Calculated properties

We ran PBE+D3 on CaMgRb₂F₆ (Fm3̄m) and found that its bulk elastic modulus is 56 GPa.

When a two-dimensional crystal of SnSeO₄ is calculated with PBEsol, the electron affinity (EA) is 4.56 eV.

When bulk CaPd2As2 (ThCr2Si2 type, collapsed tetragonal, I4/mmm) is measured, the band gap is 0 eV (a metal, no gap). When the (100) surface of CaPd₂As₂ (I4/mmm) (slab thickness = 4.3 Å) is calculated with r2SCAN+rVV10, the calculated band gap is 0.00 eV.

We ran LDA+U on the (110) surface of yttrium orthovanadate (I4₁/amd) (slab thickness = 5.0 Å) and found that its valence band maximum below the vacuum level is 7.64 eV.

We ran PBE on Pb5S4Te (C2/m) and found that its calculated largest gap near EF is 0.553 eV and its calculated ε(lowest unoccupied) − ε(highest occupied) is 0.553 eV.

When titanium on the niobium site (Ti_Nb) (site 2 of 2) in TaNb₃Al₁₂ (Pmmm) (sublattice concentration 1/6) is calculated with PBE, the ΔE_sub is 0.12 eV.

We ran PBE on Cs₄NaLiGa₂Cl₁₂ (R3m) and found that its hole effective mass mh* harmonically averaged over directions is 2.099 mₑ and its enthalpy of mixing ΔH_mix from the R3̄m end members Cs₂LiGaCl₆ and Cs₂NaGaCl₆ is 0.056 meV/atom.

We ran PET-OMat-S (machine-learned potential) on silver on the cadmium site (Ag_Cd) in Cd₂Al₅ (I4/mmm) (sublattice concentration 1/10) and found that its ΔE_sub is -0.33 eV.

When a neutral tin vacancy (V_Sn) (site 1 of 2) in Sn₂GeSiO₈ (Cmm2) (24-atom simulation cell, with respect to the elemental phases) is calculated with TPSS (remark: doubtful: it includes the strain energy of another functional's geometry), the formation enthalpy is 10.31 eV.

We ran PBEsol on the (0001) surface of ScInO3 (R-3) (14.4 Å film) and found that its electron affinity (EA) is 3.32 eV.

When sulfur on the chlorine site (S_Cl) in Na₆O₂BrCl (Fm3̄m) (sublattice concentration 1/4) is calculated with r2SCAN, the net spin magnetisation per cell is 0.999 μB and the largest local spin magnetic moment μ_spin is 0.116 μB.

When a neutral boron vacancy (V_B) in PbB₂SnO₆ (R3̄) (40-atom simulation cell, with respect to the elemental phases) is calculated with PBE (remark: doubtful: it includes the strain energy of another functional's geometry), the formation enthalpy is 9.66 eV.

We ran PBEsol on a neutral silicon vacancy (V_Si) in silica (I4₁/amd) (simulation box of 30 atoms) and found that its average displacement of first-nearest-neighbor atoms away from the defect site is 0.142 Å and its max. displacement of host atoms is 0.312 Å.

When a (100) film of AgIn (about 7 Å thick (on the ordered crystal's own axes), with Sn for the outermost In) is calculated with WC (remark: doubtful), the mean density of states in a window of roughly ±0.2 eV centred on EF is 0.559 states/eV per atom.

We ran PBE0@PBE on the (0001) surface of α-quartz BeF2 (P3121) (12.2 Å film) and found that its electron affinity (EA) is 1.76 eV.

We ran PBEsol on a (001) film of PdAs2 (about 9 Å thick, with Bi for the outermost As) and found that its work function is 4.37 eV.

When a neutral boron vacancy (V_B) (next to 5 B and 1 P) in boron subphosphide (R3̄m) (simulation box of 28 atoms) is calculated with PBE, the average displacement of first-nearest-neighbor atoms away from the defect site is 0.024 Å and the max. displacement of host atoms is 0.106 Å.

When the (110) surface of VCoSi (F4̄3m) (slab thickness = 9.5 Å) is calculated with PET-OMat-S (machine-learned potential), the γ_surf is 2.52 J/m^2.

We ran PET-OMAD-S (machine-learned potential) on the (101) surface of RhPb₂ (I4/mcm) (slab thickness = 11.0 Å) and found that its γ_surf is 0.66 J/m^2.

We ran LDA on the (100) surface of TiNiSi2 (Pmn21) (5.7 Å film) and found that its mean density of states in a window of roughly ±0.2 eV centred on EF is 0.712 states/eV per atom.

We ran PBEsol on Na₄MgCdCl₈ (P2/m) and found that its average nearest-neighbor distance around Cd (CN = 6) is 2.623 Å and its average nearest-neighbor distance around Mg (CN = 6) is 2.528 Å.

We ran HSE03 on the (100) surface of zirconium titanate (Pmn2₁) (slab thickness = 5.8 Å) and found that its electron affinity (EA) is 2.95 eV.

When a neutral aluminum vacancy (V_Al) (site 2 of 2) in strontium dialuminate (C2/c) (24-atom simulation cell, with respect to the elemental phases) is calculated with MACE-MPA-0 (machine-learned potential), the formation enthalpy is 12.58 eV.

When Suzuki phase Na₆MnCl₈ is calculated with r2SCAN, the largest local spin magnetic moment μ_spin is 4.545 μB.

When BeAlGaO4 (P21/m) is calculated with LDA, the enthalpy of formation is -2.78 eV/atom.

We ran EAM (force field) on Ni₃Al₄ (C2/m) and found that its bulk elastic modulus is 135 GPa.

When oxygen on the fluorine site (O_F) in cubic calcium fluoride (sublattice concentration 1/16) is calculated with r2SCAN, the net spin magnetisation per cell is 1 μB and the largest local spin magnetic moment μ_spin is 0.717 μB.

When the (110) surface of FePt₂Ni (Pmmm) (slab thickness = 6.5 Å) is calculated with EAM (force field), the γ_surf is 2.42 J/m^2.

When the (100) surface of magnesium metasilicate (C2/m) (slab thickness = 18.9 Å) is calculated with PBE, the γ_surf is 0.12 J/m^2.

We ran PBE on K₂Pb₂Si₂O₇ (P3̄) (remark: without LO-TO splitting) and found that its highest phonon wavenumber at q = 0 (without LO–TO splitting) is 958 cm⁻¹.

When MgCd₃S₄ (P2₁/m) is calculated with PBEsol+D3 (remark: doubtful: it includes the strain energy of another functional's geometry), the enthalpy of formation is -0.93 eV/atom.

We ran PBEsol on Cs₂PbGeI₂Br₄ (I4/mmm) and found that its highest Γ-point phonon frequency of the simulation cell is 157.4 cm⁻¹.